{"compound": "reaction Ru(CH2CHCHCH2)(CO)3(g) + 11/2 O2(g) → Ru(s) + 4 CO2(g) + 3 CO(g) + 3 H2O(g)", "method": "RPBE//rev-vdW-DF2", "remark": "this method missed its lab check, putting depositions too far uphill", "reaction energy from total electronic energies [eV]": -20.52, "ΔG_rxn (200 °C, each gas at 1 bar) [eV]": -22.76, "ΔG_rxn (300 °C, each gas at 1 bar) [eV]": -23.23, "ΔG_rxn (400 °C, each gas at 1 bar) [eV]": -23.69}
{"compound": "the reaction Ta((CH3)3CN)(N(CH3)2)3(g) + 4 SiH3Cl(g) → TaSi2(s) + CH3C(CH2)CH3(g) + 2 CH3NCH2(g) + 2 SiCl2(g) + 2 HCN(g) + 19/2 H2(g)", "method": "rev-vdW-DF2", "remark": "this method missed its lab check, putting depositions too far uphill", "reaction energy from total electronic energies [eV]": 9.00, "ΔG_rxn (200 °C, each gas at 1 bar) [eV]": 0.30, "ΔG_rxn (300 °C, each gas at 1 bar) [eV]": -1.22, "ΔG_rxn (400 °C, each gas at 1 bar) [eV]": -2.77}
{"compound": "reaction Ir(CH2CHCH2)3(g) + 21/2 H2(g) → Ir(s) + 9 CH4(g)", "method": "r2SCAN+rVV10//rev-vdW-DF2", "remark": "this method missed its lab check, putting depositions too far uphill", "reaction energy from total electronic energies [eV]": -11.82, "ΔG_rxn (200 °C, each gas at 1 bar) [eV]": -9.37, "ΔG_rxn (300 °C, each gas at 1 bar) [eV]": -9.17, "ΔG_rxn (400 °C, each gas at 1 bar) [eV]": -8.93}
{"compound": "reaction 2 Rh(CH2CHCH2)(CO)2(g) + 9 AlH(CH3)2(g) → Rh2Al9(s) + 3 C2H2(g) + 4 CO(g) + 2 H2(g) + 9 CH3(g) + 9 CH4(g)", "method": "rev-vdW-DF2", "remark": "this method missed its lab check, putting depositions too far uphill", "reaction energy from total electronic energies [eV]": 9.68, "ΔG_rxn (200 °C, each gas at 1 bar) [eV]": 0.86, "ΔG_rxn (300 °C, each gas at 1 bar) [eV]": -0.86, "ΔG_rxn (400 °C, each gas at 1 bar) [eV]": -2.53}
{"compound": "the reaction MoO2I2(g) + 3/2 HCHO(g) → Mo(s) + 3/2 CO2(g) + 1/2 H2O(g) + 2 HI(g)", "method": "rev-vdW-DF2", "remark": "this method missed its lab check, putting depositions too far uphill", "reaction energy from total electronic energies [eV]": 0.04, "ΔG_rxn (200 °C, each gas at 1 bar) [eV]": -0.83, "ΔG_rxn (300 °C, each gas at 1 bar) [eV]": -0.99, "ΔG_rxn (400 °C, each gas at 1 bar) [eV]": -1.15}
{"compound": "the reaction Rh(CH2CHCHCH2)Cp(g) + 9 (CH3)2NNH2(g) → Rh(s) + 9 CH3NCH2(g) + 9 HCN(g) + 29/2 H2(g)", "method": "RPBE//rev-vdW-DF2", "remark": "this method missed its lab check, putting depositions too far uphill", "reaction energy from total electronic energies [eV]": 11.69, "ΔG_rxn (200 °C, each gas at 1 bar) [eV]": -8.20, "ΔG_rxn (300 °C, each gas at 1 bar) [eV]": -11.46, "ΔG_rxn (400 °C, each gas at 1 bar) [eV]": -14.77}
{"compound": "deposition of TiSi₂(s) from TiI₄(g) and 4 SiH₂Cl₂(g), releasing 2 SiI₂(g) and 8 HCl(g)", "method": "r2SCAN+rVV10//rev-vdW-DF2", "remark": "this method missed its lab check, putting depositions too far uphill", "reaction energy from total electronic energies [eV]": 9.75, "ΔG_rxn (200 °C, each gas at 1 bar) [eV]": 6.42, "ΔG_rxn (300 °C, each gas at 1 bar) [eV]": 5.77, "ΔG_rxn (400 °C, each gas at 1 bar) [eV]": 5.12}
{"compound": "reaction 5/9 Al3Sc(s) + Al(CH3)2Cl(g) → 2/3 Al4C3(s) + 1/3 ScCl3(s) + 2/9 ScH2(s) + 25/9 H2(g)", "method": "r2SCAN+rVV10//rev-vdW-DF2", "remark": "this method missed its lab check, putting depositions too far uphill", "reaction energy from total electronic energies [eV]": -0.77, "ΔG_rxn (200 °C, each gas at 1 bar) [eV]": -1.71, "ΔG_rxn (300 °C, each gas at 1 bar) [eV]": -1.79, "ΔG_rxn (400 °C, each gas at 1 bar) [eV]": -1.89}
{"compound": "reaction 9 NiSi2(s) + Ni(tmeda)Cl2(g) → 1/2 Si3N4(s) + 10 NiSi(s) + 6 SiC(s) + 1/2 SiCl4(g) + 8 H2(g)", "system": "tmeda: tetramethylethylenediamine", "method": "rev-vdW-DF2", "remark": "this method missed its lab check, putting depositions too far uphill", "reaction energy from total electronic energies [eV]": -7.24, "ΔG_rxn (200 °C, each gas at 1 bar) [eV]": -12.92, "ΔG_rxn (300 °C, each gas at 1 bar) [eV]": -13.72, "ΔG_rxn (400 °C, each gas at 1 bar) [eV]": -14.54}
{"compound": "reaction Co(tmeda)Cl2(g) + 2 SiH3N(CH3)2(g) → CoSi2(s) + tmeda(g) + 2 HN(CH3)2(g) + H2(g) + 2 HCl(g)", "system": "tmeda: tetramethylethylenediamine", "method": "rev-vdW-DF2", "remark": "this method missed its lab check, putting depositions too far uphill", "reaction energy from total electronic energies [eV]": -0.66, "ΔG_rxn (200 °C, each gas at 1 bar) [eV]": -2.36, "ΔG_rxn (300 °C, each gas at 1 bar) [eV]": -2.71, "ΔG_rxn (400 °C, each gas at 1 bar) [eV]": -3.05}
{"compound": "reaction TaCp(CO)4(g) + 3 AlH3(N(CH3)3)(g) → Al3Ta(s) + CpH(g) + 3 N(CH3)3(g) + 4 CO(g) + 4 H2(g)", "method": "r2SCAN+rVV10//rev-vdW-DF2", "remark": "this method missed its lab check, putting depositions too far uphill", "reaction energy from total electronic energies [eV]": 2.86, "ΔG_rxn (200 °C, each gas at 1 bar) [eV]": -2.43, "ΔG_rxn (300 °C, each gas at 1 bar) [eV]": -3.46, "ΔG_rxn (400 °C, each gas at 1 bar) [eV]": -4.48}
{"compound": "the reaction 2/3 Ru3(CO)12(g) + 6 SiH2I2(g) → Ru2Si3(s) + 3 SiI4(g) + 8 CO(g) + 6 H2(g)", "method": "r2SCAN+rVV10//rev-vdW-DF2", "remark": "this method missed its lab check, putting depositions too far uphill", "reaction energy from total electronic energies [eV]": 3.36, "ΔG_rxn (200 °C, each gas at 1 bar) [eV]": -3.28, "ΔG_rxn (300 °C, each gas at 1 bar) [eV]": -4.52, "ΔG_rxn (400 °C, each gas at 1 bar) [eV]": -5.76}
{"compound": "reaction 2 CoCp(CO)2(g) + 9 AlH3(N(CH3)3)(g) → Co2Al9(s) + 2 CpH(g) + 9 N(CH3)3(g) + 4 CO(g) + 25/2 H2(g)", "method": "optB88-vdW//rev-vdW-DF2", "remark": "this method missed its lab check, putting depositions too far uphill", "reaction energy from total electronic energies [eV]": 1.52, "ΔG_rxn (200 °C, each gas at 1 bar) [eV]": -8.77, "ΔG_rxn (300 °C, each gas at 1 bar) [eV]": -10.78, "ΔG_rxn (400 °C, each gas at 1 bar) [eV]": -12.79}
{"compound": "reaction Co(acac)3(g) + 3/2 SiH3Cl(g) → CoSi(s) + 9/4 CH3CHCHC(CH3)O(g) + 1/2 SiHCl3(g) + 15/4 CO(g) + 7/2 H2(g)", "system": "acac: acetylacetonate", "method": "RPBE//rev-vdW-DF2", "remark": "this method missed its lab check, putting depositions too far uphill", "reaction energy from total electronic energies [eV]": 3.31, "ΔG_rxn (200 °C, each gas at 1 bar) [eV]": -2.94, "ΔG_rxn (300 °C, each gas at 1 bar) [eV]": -4.08, "ΔG_rxn (400 °C, each gas at 1 bar) [eV]": -5.22}
{"compound": "reaction Ti(N(CH3)2)2Cl2(g) + 11/3 [Al(CH3)2Cl]2(g) + 9/2 H2(g) → Al3Ti(s) + 11/3 Al(CH3)Cl2(g) + 2/3 AlCl3(g) + 2 CH3NCH2(g) + 11 CH4(g)", "method": "r2SCAN+rVV10//rev-vdW-DF2", "remark": "this method missed its lab check, putting depositions too far uphill", "reaction energy from total electronic energies [eV]": 0.77, "ΔG_rxn (200 °C, each gas at 1 bar) [eV]": -3.88, "ΔG_rxn (300 °C, each gas at 1 bar) [eV]": -4.90, "ΔG_rxn (400 °C, each gas at 1 bar) [eV]": -5.87}
{"compound": "reaction Ni(CH2CHCH2)Cp(g) + 2 SiH3CH3(g) → NiSi2(s) + 5 C2H2(g) + 6 H2(g)", "method": "optB88-vdW//rev-vdW-DF2", "remark": "this method missed its lab check, putting depositions too far uphill", "reaction energy from total electronic energies [eV]": 10.75, "ΔG_rxn (200 °C, each gas at 1 bar) [eV]": 4.62, "ΔG_rxn (300 °C, each gas at 1 bar) [eV]": 3.56, "ΔG_rxn (400 °C, each gas at 1 bar) [eV]": 2.47}
{"compound": "reaction 3 Al(C2H5)3(g) + RhF6(g) → RhAl(s) + 2 AlF3(g) + 9 C2H4(g) + 9/2 H2(g)", "method": "r2SCAN+rVV10//rev-vdW-DF2", "remark": "this method missed its lab check, putting depositions too far uphill", "reaction energy from total electronic energies [eV]": -8.29, "ΔG_rxn (200 °C, each gas at 1 bar) [eV]": -16.76, "ΔG_rxn (300 °C, each gas at 1 bar) [eV]": -18.26, "ΔG_rxn (400 °C, each gas at 1 bar) [eV]": -19.74}
{"compound": "reaction Ru(tmm)(CO)3(g) + 20/3 [Al(CH3)2Cl]2(g) + 4/3 H2(g) → RuAl2(s) + 14/3 AlH(CH3)2(g) + 20/3 Al(CH3)Cl2(g) + 2 C2H2(g) + 3 CO(g) + 32/3 CH3(g)", "system": "tmm: trimethylenemethane", "method": "rev-vdW-DF2", "remark": "this method missed its lab check, putting depositions too far uphill", "reaction energy from total electronic energies [eV]": 35.93, "ΔG_rxn (200 °C, each gas at 1 bar) [eV]": 20.12, "ΔG_rxn (300 °C, each gas at 1 bar) [eV]": 17.26, "ΔG_rxn (400 °C, each gas at 1 bar) [eV]": 14.43}
{"compound": "reaction 3 RhF6(g) + 17/2 SiH3N(CH3)2(g) → Rh3Si4(s) + 9/2 SiF4(g) + 17/2 HN(CH3)2(g) + 17/2 H2(g)", "method": "RPBE//rev-vdW-DF2", "remark": "this method missed its lab check, putting depositions too far uphill", "reaction energy from total electronic energies [eV]": -47.20, "ΔG_rxn (200 °C, each gas at 1 bar) [eV]": -52.07, "ΔG_rxn (300 °C, each gas at 1 bar) [eV]": -53.14, "ΔG_rxn (400 °C, each gas at 1 bar) [eV]": -54.20}
{"compound": "reaction 31 NiCp2(g) + 12 SiCl4(g) + 55 H2(g) → Ni31Si12(s) + 62 CpH(g) + 48 HCl(g)", "method": "RPBE//rev-vdW-DF2", "remark": "this method missed its lab check, putting depositions too far uphill", "reaction energy from total electronic energies [eV]": -16.42, "ΔG_rxn (200 °C, each gas at 1 bar) [eV]": -25.71, "ΔG_rxn (300 °C, each gas at 1 bar) [eV]": -28.56, "ΔG_rxn (400 °C, each gas at 1 bar) [eV]": -31.13}
{"compound": "reaction MoF₅(gas) + 13/12 Si₃H₈(gas) ⟶ MoSi₂(solid) + 5/4 SiF₄(gas) + 13/3 H₂(gas)", "method": "RPBE//rev-vdW-DF2", "remark": "this method missed its lab check, putting depositions too far uphill", "reaction energy from total electronic energies [eV]": -6.73, "ΔG_rxn (200 °C, each gas at 1 bar) [eV]": -8.13, "ΔG_rxn (300 °C, each gas at 1 bar) [eV]": -8.39, "ΔG_rxn (400 °C, each gas at 1 bar) [eV]": -8.66}
{"compound": "reaction 3 IrH(PF3)4(g) + 5 SiH4(g) → Ir3Si5(s) + 12 PF3(g) + 23/2 H2(g)", "method": "RPBE//rev-vdW-DF2", "remark": "this method missed its lab check, putting depositions too far uphill", "reaction energy from total electronic energies [eV]": 0.35, "ΔG_rxn (200 °C, each gas at 1 bar) [eV]": -10.81, "ΔG_rxn (300 °C, each gas at 1 bar) [eV]": -12.88, "ΔG_rxn (400 °C, each gas at 1 bar) [eV]": -14.96}
{"compound": "reaction WOF4(g) + 5 SiH2Cl2(g) → WSi2(s) + 2 SiF2(g) + SiO(g) + 10 HCl(g)", "method": "r2SCAN+rVV10//rev-vdW-DF2", "remark": "this method missed its lab check, putting depositions too far uphill", "reaction energy from total electronic energies [eV]": 9.09, "ΔG_rxn (200 °C, each gas at 1 bar) [eV]": 4.40, "ΔG_rxn (300 °C, each gas at 1 bar) [eV]": 3.49, "ΔG_rxn (400 °C, each gas at 1 bar) [eV]": 2.58}
{"compound": "reaction Co(EtCp)2(g) + 3 AlH(CH3)2(g) → CoAl(s) + 2 Al(CH3)3(g) + 7/2 CH2CHCCH(g) + 7/2 H2(g)", "method": "r2SCAN+rVV10//rev-vdW-DF2", "remark": "this method missed its lab check, putting depositions too far uphill", "reaction energy from total electronic energies [eV]": 7.81, "ΔG_rxn (200 °C, each gas at 1 bar) [eV]": 3.45, "ΔG_rxn (300 °C, each gas at 1 bar) [eV]": 2.68, "ΔG_rxn (400 °C, each gas at 1 bar) [eV]": 1.90}
{"compound": "the reaction CH3CH2OH(g) → 1/2 CO2(g) + 3/2 CH4(g)", "method": "RPBE//rev-vdW-DF2", "remark": "not checked against measurements", "reaction energy from total electronic energies [eV]": -0.92, "ΔG_rxn (200 °C, each gas at 1 bar) [eV]": -1.61, "ΔG_rxn (300 °C, each gas at 1 bar) [eV]": -1.72, "ΔG_rxn (400 °C, each gas at 1 bar) [eV]": -1.84}
{"compound": "reaction 1/2 [ScBr3]2(g) + 3 [AlI3]2(g) + 6 H2(g) → Al3Sc(s) + 3 AlBrI2(g) + 12 HI(g)", "method": "optB88-vdW//rev-vdW-DF2", "remark": "this method missed its lab check, putting depositions too far uphill", "reaction energy from total electronic energies [eV]": 15.30, "ΔG_rxn (200 °C, each gas at 1 bar) [eV]": 10.73, "ΔG_rxn (300 °C, each gas at 1 bar) [eV]": 9.89, "ΔG_rxn (400 °C, each gas at 1 bar) [eV]": 9.07}
{"compound": "the reaction CH3OH(g) → 1/4 CO2(g) + 3/4 CH4(g) + 1/2 H2O(g)", "method": "RPBE//rev-vdW-DF2", "remark": "not checked against measurements", "reaction energy from total electronic energies [eV]": -0.78, "ΔG_rxn (200 °C, each gas at 1 bar) [eV]": -1.09, "ΔG_rxn (300 °C, each gas at 1 bar) [eV]": -1.15, "ΔG_rxn (400 °C, each gas at 1 bar) [eV]": -1.20}
{"compound": "reaction 3 Ir(C2H4)2Cp(g) + 1/2 Si2Cl6(g) + 3 H2(g) → Ir3Si(s) + 3 CpH(g) + 6 C2H4(g) + 3 HCl(g)", "method": "RPBE//rev-vdW-DF2", "remark": "this method missed its lab check, putting depositions too far uphill", "reaction energy from total electronic energies [eV]": -0.47, "ΔG_rxn (200 °C, each gas at 1 bar) [eV]": -4.98, "ΔG_rxn (300 °C, each gas at 1 bar) [eV]": -5.89, "ΔG_rxn (400 °C, each gas at 1 bar) [eV]": -6.77}
{"compound": "the reaction Ru(s) + SiH(CH3)3(g) → RuSi(s) + 1/2 C(s) + 5/2 CH4(g)", "method": "RPBE//rev-vdW-DF2", "remark": "not checked against measurements", "reaction energy from total electronic energies [eV]": -1.55, "ΔG_rxn (200 °C, each gas at 1 bar) [eV]": -2.28, "ΔG_rxn (300 °C, each gas at 1 bar) [eV]": -2.44, "ΔG_rxn (400 °C, each gas at 1 bar) [eV]": -2.58}
{"compound": "the reaction 2 NiAl(s) + Al(C2H5)3(g) → Ni2Al3(s) + 9/4 C(s) + 15/4 CH4(g)", "method": "RPBE//rev-vdW-DF2", "remark": "this method missed its lab check, putting depositions too far uphill", "reaction energy from total electronic energies [eV]": -2.52, "ΔG_rxn (200 °C, each gas at 1 bar) [eV]": -3.95, "ΔG_rxn (300 °C, each gas at 1 bar) [eV]": -4.22, "ΔG_rxn (400 °C, each gas at 1 bar) [eV]": -4.48}
{"compound": "the reaction Ru(chd)(CO)3(g) + 3 [Al(N(CH3)2)3]2(g) → RuAl6(s) + chd(g) + 9 HN(CH3)2(g) + 9 CH3NCH2(g) + 3 CO(g)", "system": "chd: 1,3-cyclohexadiene", "method": "RPBE//rev-vdW-DF2", "remark": "this method missed its lab check, putting depositions too far uphill", "reaction energy from total electronic energies [eV]": 13.62, "ΔG_rxn (200 °C, each gas at 1 bar) [eV]": -2.03, "ΔG_rxn (300 °C, each gas at 1 bar) [eV]": -5.03, "ΔG_rxn (400 °C, each gas at 1 bar) [eV]": -8.00}
{"compound": "overall reaction IrH(PF₃)₄(g) + (1/3) Si₃H₈(g) = IrSi(s) + 4 PF₃(g) + (11/6) H₂(g)", "method": "rev-vdW-DF2", "remark": "this method missed its lab check, putting depositions too far uphill", "reaction energy from total electronic energies [eV]": 0.42, "ΔG_rxn (200 °C, each gas at 1 bar) [eV]": -2.96, "ΔG_rxn (300 °C, each gas at 1 bar) [eV]": -3.59, "ΔG_rxn (400 °C, each gas at 1 bar) [eV]": -4.22}